Simulation summary

Q: What does hybrid DFT (HSE06) give for an iron-on-gallium substitution (FeGa) in Ga7AlAs8 (F-43m) (ordered-alloy host, Wyckoff position 24g, coordinated by 4 As atoms (mean bond length 2.46 Å))?
A: The distance between Fe and its nearest neighbor As in the 0 charge state is 2.44 Å, the off-center distance of the Fe dopant, charge state 0 is 0.02 Å, the distance between Fe and its nearest neighbor As in the -1 charge state is 2.45 Å and the off-center distance of the Fe dopant, charge state -1 is 0.03 Å.